Within r²SCAN with semicore states, a Zn atom (bonded to 4 O at 1.98 to 2.01 Å) in am-InGaZnO4 (defect-free quenched configuration #2) (remark: such values missed their lab check; a learned potential made the glass) is found to have a C_Q (e²qQ/h) of ⁶⁷Zn of 16.6 MHz.
The recoil ejection of SiF from the surface of Si(100)-(2×1), with one Cl on each dimer atom, then modified (Cl replaced by F: 6.8 per nm²) (kick along the outward normal to the group SiF as a whole, which has 3 Si-Si bonds to the surface and whose Si lies 1.51 Å below the highest atom, 1.18 nm² cell at 0 K, one trajectory after a recoil of 8.553 eV) was studied in r²SCAN molecular dynamics, where its ΔE_pot(t = 8.97 fs) equals 0.99 eV, its ΔE_pot(t = 18.76 fs) equals 2.93 eV, its ΔE_pot(t = 30.52 fs) equals 4.58 eV, its ΔE_pot(t = 45.05 fs) equals 5.27 eV, its ΔE_pot(t = 60.56 fs) equals 5.59 eV and its ΔE_pot(t = 79.95 fs) equals 6.03 eV.
Within r²SCAN on r²SCAN+rVV10 geometries, an N atom (in C6H19HfN4; bonded to 2 H and N, and to Si of the surface) of the adsorbed product of the step O-Hf(NEtMe)3* + N2H4 → O-Hf(NEtMe)2(NHNH2)* + HNEtMe (earlier: Hf(NEtMe)4 binds at O-H and loses NEtMe as HNEtMe) on α-cristobalite SiO2(101) surface with 4.9 single silanol groups per nm² (at a coverage of 0.61/nm²) (remark: the product may have lower forms) is found to have a Q_Bader of N (ground state) of -0.90 e, a N Bader charge (core-hole state, incl. hole charge) of -0.99 e and a Bader electrons gained by the adsorbate upon core-hole creation (overestimates the charge transfer) of 0.15.
Within rev-vdW-DF2, CCHCHC(C)C* on Ru(10-15) is found to have a net adsorbate charge (Bader partitioning of the electron density) of -1.63 e, a ΔΦ upon adsorption (1 adsorbate per 1.35 nm²) of -0.17 eV and a highest unscaled harmonic adsorbate frequency ω_max of 3032 cm^-1.
Within PBEsol + Boltzmann transport with a constant mean free path, Bi3Se4 [R-3m, rhombohedral] (structure optimized with r2SCAN) (remark: not checked against measurements; without dispersion, so weakly bound layers or chains may lie too far apart) is found to have an orbital contribution to the transverse MR ratio (3-axis avg., B·λ = 100 T·nm) of 2.4 %, an orbital contribution to the transverse MR ratio (3-axis avg., B·λ = 1000 T·nm) of 53 %, an orbital magnetoresistance with field parallel to current (average of three axes, B times mean free path = 100 T nm) of 1.6 % and an orbital magnetoresistance with field parallel to current (average of three axes, B times mean free path = 1000 T nm) of 33 %.
A C interstitial (C_i) in monoclinic HfO2 (spin state with total moment 1 μB for defect charge +3 and 0 μB for defect charge +2, metastable form of the defect at charge +3) was studied in r2SCAN (remark: one charge is never the lowest (negative U); from an extrapolated curve; such values missed their lab check), where its Franck–Condon energy E_FC in final charge state +3, from the ground-state geometry of initial charge state +2 equals 0.99 eV and its S_HR in charge state +3, from the geometry of charge state +2 equals 27.